DFT results

| Compound | Symmetry | Method | Result |
|---|---|---|---|
| InAl2Sb3 | P-4m2 | HSE06 hybrid DFT | computed electronic band gap 1.5 eV |
| beta-NaFeO2-type CdGeN2 | - | r2SCAN meta-GGA | E_f -0.1 eV/atom |
| hexagonal Mg-Cu-Sn compound MgCu2Sn (10-13) surface | #194 | r2SCAN meta-GGA | surface energy σ 0.8 J m-2 |
| monoclinic Co5Ta2Ti3Li3Ge5 | #5 | r²SCAN+rVV10 | rigidity modulus 106 GPa; modulus of elasticity in tension 265 GPa |